Crystal  Symmetry  Functional  Result
K₃ReTeO₈  #160  r²SCAN  mean Bader charge (K) 0.89 e; mean Bader charge (Re) 2.92 e; mean Bader charge (Te) 3.12 e; mean Bader charge (O) -1.09 e
Cs₃KBr₄  #65  r2SCAN+rVV10  volume 44 Å³/atom
Fr₂NbBr₄Cl₂  #139  HSE06  computed least direct gap 1.58 eV
BaLaAl₂Ge₂  #164  r²SCAN  colour CIELAB (L*) 72; colour CIELAB (a*) 2; colour CIELAB (b*) 3; colour CIELAB (C*) 3
NaBeAsO4  I-4  r²SCAN  mean Bader charge (Na) 0.90 e; mean Bader charge (Be) 1.77 e; mean Bader charge (As) 2.88 e; mean Bader charge (O) -1.39 e
La₂MnGe₃  #25  r²SCAN  computed band gap 0.0 eV
copper(II) nitrate  #2  r2SCAN+U+rVV10  Curie Weiss temperature 18 K
Sm2Fe17N3  R-3m  r²SCAN  field gradient Vzz (N) -2.12 ×10²¹ V/m²; field gradient's asymmetry (N) 0.04; quadrupole coupling size (N) 1.05 MHz; highest NQR line (N) 0.794 MHz